Calculated properties

silver at the Σ5 (210)[001] symmetric tilt grain boundary in fcc copper, most energetically favourable site, 1 impurity atom per 0.86 nm² by r²SCAN -> r_min(Ag–Cu) measured from the solute 2.67 angstrom, QTAIM charge of the Ag solute -0.11 e, Voronoi cell volume of the Ag solute 14.2 Å³
interfacial Ag in a coherent heterostructure of Cu(111) and two h-BN layers, most favorable segregation site, 1 solute per 0.66 nm², supercell with 1:1 surface cells, rotation angle 0°, in-plane strains in BN of 0.7% and 0.7% by r²SCAN+rVV10 (remark: an idealized interface, with no sites tried inside the BN) -> r_min(Ag–Cu) measured from the solute 2.59 angstrom, r_min(Ag–N) measured from the solute 2.90 angstrom, r_min(Ag–B) measured from the solute 3.25 angstrom, QTAIM charge of the Ag solute -0.12 e, Hirshfeld-partitioned magnetic moment of solute Ag 0.00 Bohr magnetons, Voronoi cell volume of the Ag solute 15.0 Å³